compound	space group	case	theory	remark	result
LaFe3Ge2	P63/mmc	neutral N interstitial, 36-atom cell	r2SCAN+rVV10	doubtful	net μ_spin per cell 41.9 μ_B
As2Te3	-	Cl dopant on a Te site (3-fold site) in a sheet, dopant: Cl, 8.33%	LDA	doubtful: the moment doesn't fit the electron count, so bands are partly filled on this k-mesh	net μ_spin per cell 0.556 μ_B; maximum local spin moment 0.035 μ_B
RbKZnGe	Amm2	neutral Ge vacancy (site 1 of 2), 32-atom cell	r2SCAN+rVV10	doubtful: the moment doesn't fit the electron count, so bands are partly filled on this k-mesh	net μ_spin per cell 0.750 μ_B; maximum local spin moment 0.036 μ_B
Mn3Rb2O4	P-1, #2	Zn dopant on a Mn site (site 2 of 2), on 1 of 12 sublattice sites	PBEsol+U	not the ground state	net μ_spin per cell 55 μ_B; maximum local spin moment 4.668 μ_B
ilmenite TiNiO3	-	Al dopant on a Ti site, on 1 of 8 sublattice sites	r2SCAN+rVV10	not the ground state	net μ_spin per cell 15 μ_B; maximum local spin moment 1.630 μ_B
Bi2Se3O10	C2/c, #15	P dopant on a Se site (3-fold site), on 1 of 6 sublattice sites	TASK	-	net μ_spin per cell 0.999 μ_B; maximum local spin moment 0.425 μ_B
Cd3MgTe4	Amm2, #38	Bi dopant on a Cd site (site 1 of 2), dopant: Bi, 8.33%	PBEsol	doubtful	net μ_spin per cell 0.111 μ_B; maximum local spin moment 0.035 μ_B
HfAg2Rb2S4	C222, #21	Sr dopant on a Rb site, on 1 of 8 sublattice sites	r²SCAN	doubtful	net μ_spin per cell 0.244 μ_B; maximum local spin moment 0.024 μ_B
HfSn4SSe9	-	P substituting for Se (site 2 of 9) in a sheet, 1 in 18	HSE06	doubtful	net μ_spin per cell 0.000 μ_B; maximum local spin moment 0.000 μ_B
double perovskite TaAlSr2O6	Fm-3m, #225	Pd dopant on a Ta site, on 1 of 4 sublattice sites	PBEsol	doubtful: the moment doesn't fit the electron count, so bands are partly filled on this k-mesh	net μ_spin per cell 0.669 μ_B; maximum local spin moment 0.117 μ_B
MnCd4Se4Te	I-4, #82	As dopant on a Te site, on 1 of 4 sublattice sites	r²SCAN	-	net μ_spin per cell 19 μ_B; maximum local spin moment 4.397 μ_B
SnCs2Cl3Br	I4mm, #107	In dopant on a Sn site, on 1 of 5 sublattice sites	r²SCAN	-	net μ_spin per cell 1 μ_B; maximum local spin moment 0.322 μ_B
HfLa2MgO6	P21/c, #14	N dopant on an O site (site 3 of 3), dopant: N, 4.17%	PBEsol	-	net μ_spin per cell 1 μ_B; maximum local spin moment 0.610 μ_B
Ba3SrTa2O9	P-3m1	C substituting for O (6-fold site), 11.1% C	r²SCAN	-	net μ_spin per cell 2 μ_B
triclinic NbS3	-	Cr dopant on a Nb site (site 1 of 2), on 1 of 8 sublattice sites	LDA	-	net μ_spin per cell 3 μ_B; maximum local spin moment 2.825 μ_B
Ruddlesden-Popper SnBa2O4	-	As dopant on an O site (next to 1 Sn), on 1 of 20 sublattice sites	r²SCAN	-	net μ_spin per cell 1 μ_B; maximum local spin moment 0.442 μ_B
MoW2Te6	P-6m2, #187	Bi dopant on a Mo site, on 1 of 4 sublattice sites	SCAN+rVV10	doubtful: the moment doesn't fit the electron count, so bands are partly filled on this k-mesh	net μ_spin per cell 1.222 μ_B; maximum local spin moment 0.251 μ_B
Mg4SeTe3	R3m	Bi substituting for Se, 1 in 4	AM05	-	net μ_spin per cell 1 μ_B; maximum local spin moment 0.530 μ_B
cubic pyrochlore Nb2Ca2O7	-	Fe dopant on a Nb site, on 1 of 8 sublattice sites	vdW-DF2	-	net μ_spin per cell 2.998 μ_B; maximum local spin moment 2.182 μ_B
TiSi4C5	Cm, #8	P dopant on a C site (site 3 of 5), dopant: P, 6.67%	PBEsol	doubtful: the cell isn't fully relaxed	net μ_spin per cell 0.247 μ_B; maximum local spin moment 0.035 μ_B
orthorhombic perovskite ScYO3	-	Hf dopant on an Y site, on 1 of 8 sublattice sites	PBEsol	doubtful: the cell isn't fully relaxed	net μ_spin per cell 0.919 μ_B; maximum local spin moment 0.104 μ_B
TlIO3	R3m, #160	neutral vacant I site, 45-atom supercell	PBEsol	-	net μ_spin per cell 1 μ_B; maximum local spin moment 0.280 μ_B
Sr4GeSeI2	P2/m	neutral I vacancy (site 2 of 2), 32-atom cell	PBEsol	-	net μ_spin per cell 0.995 μ_B; maximum local spin moment 0.033 μ_B
MnLiCs2H6	P-3m1, #164	O dopant on a H site, dopant: O, 16.7%	PBEsol	-	net μ_spin per cell 3 μ_B; maximum local spin moment 2.636 μ_B
Rh2BaF12	P-1, #2	neutral vacant F site (site 1 of 6), 30-atom supercell	rVV10	-	net μ_spin per cell 7 μ_B; maximum local spin moment 0.970 μ_B
Au2K3CsSb2	Pm, #6	neutral vacant Cs site, 32-atom supercell	PBEsol	doubtful: the moment doesn't fit the electron count, so bands are partly filled on this k-mesh	net μ_spin per cell 0.791 μ_B; maximum local spin moment 0.059 μ_B
MnK2H6	Fm-3m, #225	Bi dopant on a Mn site, on 1 of 4 sublattice sites	rVV10	doubtful: the run may have ended in a false, metastable or unconverged electronic or spin state	net μ_spin per cell 9.971 μ_B
RbSO4F	P-1, #2	N dopant on an O site (site 4 of 4), on 1 of 16 sublattice sites	optPBE-vdW	-	net μ_spin per cell 1 μ_B; maximum local spin moment 0.559 μ_B
BeLi2SiTe4	I-4, #82	Co dopant on a Li site (site 1 of 2), on 1 of 8 sublattice sites	r²SCAN	-	net μ_spin per cell 1.999 μ_B; maximum local spin moment 1.918 μ_B
ZnFe2MnN	P4/mmm, #123	neutral vacant N site, 30-atom supercell	HSE03	-	net μ_spin per cell 54.17 μ_B; maximum local spin moment 3.669 μ_B
Sn5Ge5Si2	P3m1, #156	Al dopant on a Ge site (site 1 of 5), on 1 of 15 sublattice sites	HSE06	doubtful	net μ_spin per cell 0.500 μ_B; maximum local spin moment 0.036 μ_B
SiO2	Ibam	Cd substituting for Si (site 2 of 2), 16.7% Cd	vdW-DF2	-	net μ_spin per cell 2 μ_B; maximum local spin moment 0.578 μ_B